Calculated properties

Task: estimate the transition-state theory on r2SCAN+rVV10 (no better than guessing on published processes) result for the initial uptake of tricarbonyl(trimethylenemethane)ruthenium with no inhibitor on bare Ru(0001) versus aminated monoclinic HfO2(001), with 3.8 bridging NH2 and 3.8 bridging OH per nm² (precursor at 10 Pa) (remark: this method missed its lab check on sticking probabilities; first steps on ideal surfaces, not a film's selectivity; the limits are for a further step that takes 1 s or no time; the slab has a lower form; this approach missed its lab check on selectivity; uptake on Ru(0001) may be too high; uptake on nitrided HfO2 may be too low).
Answer: lower limit of log10 of the uptake rate on Ru(0001) over that on nitrided HfO2 (150 °C) 14.9, lower limit of log10 of the uptake rate on Ru(0001) over that on nitrided HfO2 (250 °C) 12.8, upper limit of log10 of the uptake rate on Ru(0001) over that on nitrided HfO2 (150 °C) 16.3 and upper limit of log10 of the uptake rate on Ru(0001) over that on nitrided HfO2 (250 °C) 13.9